{"compound": "LiO₆OsSr₃", "space_group": "No. 167", "method": "r2SCANh", "cell volume per atom [A^3/atom]": 13.6}